First-principles data

| formula | functional | remark | activation barrier with respect to the separately adsorbed reactants [eV] |
|---|---|---|---|
| step in which adsorbed H2O and adsorbed Cl react to give adsorbed HCl and adsorbed OH on Mo(111) | RPBE//rev-vdW-DF2 | freeing the products takes more than this barrier; a lower minimum lies just before the saddle; only an estimate, as no saddle converged; a reactant or product has no intact minimum | 1.30 |
| reaction Rh(CH2CHCHCH2)(Cp)* + O* → Rh(Cp)* + CH2CHCHCH2O* on Rh(211) | optB88-vdW//rev-vdW-DF2 | the same calculation in rev-vdW-DF2 missed its lab check; the path may rise further; a much lower path may exist; only an estimate, as no saddle converged | 1.64 |
| step in which adsorbed CH3CH2C(O)CHCCHCHCH and adsorbed O react to give adsorbed CH3CHC(O)CHCCHCHCH and adsorbed OH on Ru(0001) | RPBE//rev-vdW-DF2 | the barrier may be too low, as DFT didn't follow the whole path | 1.08 |
| step in which adsorbed (CH3)3CN and adsorbed O react to give adsorbed CH3C(CH2)(CH3)N and adsorbed OH on W(110) | r2SCAN+rVV10//rev-vdW-DF2 | the same calculation in rev-vdW-DF2 missed its lab check | 1.66 |
| the reaction TiI4* + SiCl3* → TiI3* + SiCl3I* on Si-terminated C49-TiSi2(021) (axes a < c < b) | optB88-vdW//rev-vdW-DF2 | the same calculation in rev-vdW-DF2 missed its lab check; the surface itself rearranges; close to its periodic image, so may depend on the cell's size; further bonds break past the saddle | 0.99 |
| the reaction IrF6* + B* → IrF5* + BF* on Ir(111) | RPBE//rev-vdW-DF2 | the saddle is only one stage's, and another may be higher; DFT didn't follow the whole path | 0.29 |
| step in which adsorbed N2H4 and adsorbed Cl react to give adsorbed NH2NH and adsorbed HCl on Cu(111) | rev-vdW-DF2 | this method missed its lab check; a lower minimum lies just before the saddle; the top lies below the separated reactants or products | 1.13 |
| the reaction Si2H6* + Cl* → SiH3SiH2* + HCl* on Si-terminated tetragonal MoSi2(112) | r2SCAN+rVV10//rev-vdW-DF2 | the same calculation in rev-vdW-DF2 missed its lab check | 1.50 |